Calculated properties

| Crystal | Space group | Case | Theory | Remark | net magnetization [μB/atom] | experiment |
|---|---|---|---|---|---|---|
| SmMn2Ga2 | I4/mmm | - | r²SCAN | not the ground state | 2.63 | - |
| bcc Fe | Im-3m | spins up-up-down | PBEsol | - | 0.72 | Fe (Im-3m): saturation moment per atom 2.22 μB (bulk) |
| Fe2Sb3 | R-3c | - | PBEsol | - | 0.18 | - |
| MnFe3PtNi3 | Imm2, orthorhombic | +1% biaxial strain in the (001) plane, other dimensions held | PBEsol | - | 1.59 | - |
| CsSmO2 | R-3m, rhombohedral | on the lattice of RbSmO2 | PBEsol | - | 1.25 | - |
| SmNiRuGe2 | I-4m2, tetragonal | at 4.5 GPa | PBEsol | - | 1.16 | - |
| Mn5SeTe4 | I-4m2 | on the lattice of Cd5SeTe4 | PBEsol | - | 2.50 | - |
| Fe3As | P63/mmc, hexagonal | spins 120° order | PBEsol | - | 0.00 | - |
| Mn3AuN | P-4m2, tetragonal | +3% biaxial strain in the (110) plane | LDA | - | 0.00 | - |
| Ir3RhCo6 | P3m1, trigonal | - | HSE06 | doubtful: the cell isn't fully relaxed | 1.46 | - |
| TaCoNiTi | F-43m, cubic | - | BLYP | - | 0.19 | - |
| K3MnCl5 | I4/mcm | spins alternating (101) planes | HSE06 | - | 0.00 | - |
| L12 Fe3Pt | - | spins parallel | r²SCAN | - | 2.32 | Fe3Pt (Cu3Au (L1_2) type, ordered, Pm-3m): saturation moment per atom 2.2 μB (extrapolated to 0 K, magnetization) |
| Pt10CoNi | P2/m, monoclinic | - | r²SCAN+rVV10 | not the ground state | 0.45 | - |
| CrMo4Ni | P3m1, trigonal | on the lattice of WMo4Ni | PBEsol | - | 0.13 | - |
| Ti3Mn5Co3Zn | P3m1, trigonal | - | r²SCAN | doubtful | 0.20 | - |
| Fe3CoMnNi | P4mm | - | PBEsol+SOC | - | 1.81 | - |
| Ti2RuNi2Ag5 | P4/mmm, tetragonal | - | r²SCAN | - | 0.44 | - |
| CrGa | Pm-3m | +1.6% uniaxial strain along [111] | AM05 | - | 0.00 | - |
| LaCrH6 | R-3m, rhombohedral | - | r²SCAN | - | 0.00 | - |
| La2FeGaC | P4/mmm, tetragonal | - | r²SCAN+rVV10 | - | 0.24 | - |
| Sc2Fe2Zn | Immm, orthorhombic | - | PBEsol | - | 0.27 | - |
| Fe2Pd9Bi | P4/mmm, tetragonal | - | r²SCAN | - | 0.78 | - |
| MnRuZnGa | F-43m | spins up-up-down-down | PBEsol | - | 0.00 | - |